* In-Ga-Zn oxide (amorphous, 1:3:2 metal atomic ratio), O atom (bonded to 3 In and 1 Ga; to 2 In and 1 Ga without the defect; 2.87 Å from the defect) at interstitial H (charge +1; as a hydroxyl; nearest metals Zn at 2.2 Å, Zn at 2.4 Å, In at 2.6 Å, Zn at 2.6 Å and Ga at 2.9 Å): r²SCAN (remark: such values missed their lab check; a learned potential made the glass) ¹⁷O quadrupolar coupling constant C_Q -3.27 MHz, ηQ 0.83
* clean GaN(10-10) surface, O atom (in C5HF6O2; bonded to C, and to Ga of the surface; O-C 1.32 Å, O-surface Ga 1.87 Å) of reacted hexafluoroacetylacetone (enol) (split into C5HF6O2 (on Ga and N) and H (on N)), coverage 1.01 × 10¹⁴ cm⁻²: PBEsol ΔSCF on r²SCAN+rVV10 geometries (remark: not checked against measurements; other products may be lower) O 1s chemical shift relative to O bonded to C in gas-phase Hhfac -2.10 eV
* In-Ga-Zn oxide (amorphous, 10:1:1 metal atomic ratio), O atom (neighbours In at 2.01 Å (which has 5 O), In at 2.08 Å (6 O); 3.85 Å from the defect) at an O vacancy (charge +2; the missing O was bonded to 2 In and 1 Ga; nearest metals Ga at 1.3 Å, In at 2.4 Å, In at 2.5 Å, Zn at 2.9 Å and In at 3.3 Å): LAK ΔSCF on r²SCAN geometries (remark: not checked against measurements; a learned potential made the glass; includes a lasting rearrangement of the glass; without the cell's charged background, about 0.2 eV higher per unit of positive charge) O 1s core-level shift (CLS) from the mean O binding energy in the pristine film -1.03 eV
* polar Pca2₁ HfO2 containing Gd on 6.25% of cation sites together with compensating O-site vacancies on 1.56% of O sites, (001) epitaxial film, biaxial strain of +2%, alloy modelled by one Hf30Gd2O63 SQS, spatially uniform switching via a tetragonal structure: DFT-LDA (remark: not checked against measurements; the tetragonal structure is distorted) ferroelectric switching barrier 60.1 meV per formula unit, energy of the switched state relative to the initial state, with the dopant sites unchanged 19.0 meV per formula unit, c-axis spontaneous polarization, half the polarization change on switching 46.1 μC/cm²
* Si(111), with one OH on each top Si atom, ordered monolayer of the silanetriol C8H20O3Si (O-H* + R-Si(OH)3 → O-Si(OH)2R* + H2O, R = octyl), 3.91 molecules per nm², 2 per cell: optB88-vdW on rev-vdW-DF2 geometries (remark: this kind of calculation missed its lab check; such changes were mostly too negative; the silanes aren't cross-linked) work function shift ΔΦ on coating (vacuum-level step, excluding band bending) 0.56 eV
* aqueous-phase deprotonation step [Ag(C2H3O2)(H2O)2] → [Ag(C2H3O2)(OH)]⁻ + H2O + H⁺, ligand, in any protonation state: acetate: ωB97M-V/C-PCM//B3LYP-D4 with no outer waters and a literature proton hydration energy (remark: the same calculation in ωB97M-V/SMD missed its lab check) pKa (25 °C) 10.8
* reaction Ni(tmeda)Cl* + AlH(CH3)2Cl* → NiH(tmeda)Cl* + Al(CH3)2Cl* on Al-terminated Ni2Al3(10-11), tmeda: tetramethylethylenediamine: RPBE//rev-vdW-DF2 (remark: the barrier may be far too high, as the path may not begin at the reactant's lowest pose) activation barrier from reactants adsorbed at infinite separation 1.41 eV
* ligand redistribution TiBr4(g) + GeH4(g) → TiHBr3(g) + GeH3Br(g): transition-state theory with Eckart tunneling on PBE0-D3(BJ)//ωB97X-D3(BJ) (remark: not checked against measurements) log10 rate constant (cm3 molecule-1 s-1, 100 °C, high-P limit) -30.4, log10 rate constant (cm3 molecule-1 s-1, 200 °C, high-P limit) -26.6, log10 rate constant (cm3 molecule-1 s-1, 300 °C, high-P limit) -24.1, log10 rate constant (cm3 molecule-1 s-1, 400 °C, high-P limit) -22.4